| formula | space group | system | functional | bulk modulus [GPa] | experimental value |
|---|---|---|---|---|---|
| TaCuF6 | P4_2/mcm, tetragonal | - | r2SCAN+rVV10 | 62 | - |
| GaInCu2S4 | I-4, tetragonal | - | r2SCAN+rVV10 | 83 | - |
| Al3Se | R-3m | - | r2SCAN | 65 | - |
| TaTiN | P4/nmm, tetragonal | - | r2SCAN | 246 | - |
| SnNi4Zr | F-43m, cubic | - | r2SCAN | 180 | - |
| AlPdHf | Amm2, orthorhombic | - | r2SCAN | 154 | - |
| Sc4SiS3 | Cmmm | no spin | r2SCAN | 95 | - |
| CaNaP | F-43m, cubic | - | r2SCAN | 40 | - |
| PbLiCl3 | R3c, rhombohedral | - | r2SCAN | 21 | - |
| Al3Fe2Mn | P4/mmm, tetragonal | - | PBEsol | 173 | - |
| disilver dimolybdate | P-1, triclinic | - | r2SCAN+U | 62 | - |
| Nb3CoS6 | P6_322, hexagonal | - | r2SCAN | 86 | - |
| Fe2Ge3O8 | C2/m, monoclinic | - | r2SCAN+U | 165 | - |
| C6H3O4N2Cl | P21/c | - | r2SCAN+rVV10 | 13 | - |
| Mg5O9H8 | P-3m1, trigonal | - | r2SCAN+rVV10 | 64 | - |
| Mg2GeSiN4 | Pc, monoclinic | - | r2SCAN+rVV10 | 176 | - |
| PbRh2Sc | Fm-3m, cubic | - | r2SCAN | 155 | - |
| CrTbB4 | Pbam, orthorhombic | - | r2SCAN | 205 | - |
| Au5Ca6 | Immm, orthorhombic | - | r2SCAN | 47 | - |
| CoGa2O4 | Fd-3m | - | r2SCAN | 198 | - |
| RhSn4 | I41/acd | - | r2SCAN | 74 | - |
| chalcopyrite copper thiogallate | I-42d, tetragonal | - | r2SCAN | 86 | bulk modulus 94 GPa (chalcopyrite) |
| Mo2V3B6 | Cmmm, orthorhombic | - | r2SCAN | 305 | - |
| MgIrF6 | R-3 | - | r2SCAN | 32 | - |